DFT results

Ge2MoS7 in C2/m, no. 12
functional: r2SCAN+rVV10
maximum local moment m_max: 0.36 μB
volume magnetization μ_0M: 0.00 T
energy gain of the FM state over the most stable alternative spin configuration: -2 meV per magnetic atom

GaAg2IO6 in R-3, no. 148
functional: r2SCAN+rVV10
G-modulus: 60 GPa
Young's modulus (Y): 161 GPa

GaFe6Mn in P-6m2, no. 187, (11-20) surface
functional: DFT-r2SCAN
electron work function: 4.09 eV

Cs7CNBr6 in Cm, no. 8
functional: DFT-r2SCAN
G-modulus: 9 GPa
Young's modulus (Y): 22 GPa

Au3SeF in P-1
functional: r2SCAN+rVV10
heat of formation: -0.43 eV/atom

VCrCoCaSe6 in P312, no. 149
functional: DFT-r2SCAN
heat of formation: -0.84 eV/atom

Mn2FeMoO6 in Pna21
functional: r2SCAN+U
net spin moment: 0.10 μB/atom

cesium strontium iodide in Cmcm, no. 63
functional: DFT-r2SCAN
D_calc: 4.11 g/cm3
formation energy ΔE_cp relative to the most competing phases: -11 meV/atom
crystal binding energy relative to isolated atoms: 3.17 eV/atom
observed: CsSrI3 (Cmcm): density = 4.25 g/cm³ (single crystal, Eu-doped)

Nb2Ba2O5 in I4/mmm, no. 139
functional: DFT-r2SCAN
net spin moment: 0.00 μB/atom

IrMnTi2 in P4/mmm, no. 123
functional: DFT-r2SCAN
heat of formation: -0.67 eV/atom

Ru3S5F2 in Cmcm
functional: r2SCAN+rVV10
heat of formation: -0.76 eV/atom

BaPbCr2O5 in P-1
functional: r2SCAN+U
atomic volume: 15.0 A^3/atom

IrPdLa2O6 in C2/m, no. 12
functional: DFT-r2SCAN
maximum local moment m_max: 0.44 μB
volume magnetization μ_0M: 0.00 T
energy gain of the FM state over the most stable alternative spin configuration: -11 meV per magnetic atom

VCuRb2O4 in C2/m, no. 12
functional: DFT-r2SCAN
computed direct gap E_g^dir: 2.82 eV

Ti2PN in R-3m, no. 166
functional: r2SCAN+rVV10
heat of formation: -1.50 eV/atom

rhombohedral Bi2Te3 in R-3m
functional: rev-vdW-DF2
D_calc: 7.62 g/cm3
formation energy ΔE_cp relative to the most competing phases: -55 meV/atom
observed: density = 7.7 g/cm³ (300 K)

Mn4CrC3 in Cmcm, no. 63
functional: DFT-PBEsol
heat of formation: -0.03 eV/atom

monoclinic samarium oxymolybdate
functional: r2SCANh
heat of formation: -3.18 eV/atom

silicon tetrafluoride in I-43m, no. 217, (211) surface
functional: r2SCAN+D4
surface formation energy: 0.11 J/m²

LaGa3O3 in Pmma
functional: DFT-r2SCAN
heat of formation: -1.93 eV/atom

Tc7Ti9Sr16O48 in Fm-3m, no. 225
functional: r2SCAN+U
atomic volume: 12.2 A^3/atom

Pd4H3 in Pm-3m, no. 221
functional: the RPA on the volume (on r2SCAN's orbitals)
equilibrium volume V_0 within the random phase approximation (RPA): 9.52 A^3/atom

Sc4C3 in I-43d, no. 220
functional: LAK
net spin moment: 0.00 μB/atom

CoLaGe2 in Cmcm, no. 63
functional: DFT-r2SCAN
maximum local moment m_max: 1.05 μB
volume magnetization μ_0M: 0.00 T
absolute spin polarisation at the Fermi level: 0.00 %
energy gain of the FM state over the most stable alternative spin configuration: -33 meV per magnetic atom